Calculated properties

CdHgTe2(11-20) surface in R3m, 4.6 Å film; PBEsol; electron affinity 3.58 eV
Bi3Se2S in P-3m1; PBEsol (remark: doubtful); density of states within about 0.2 eV of the Fermi level 0.477 states/eV per atom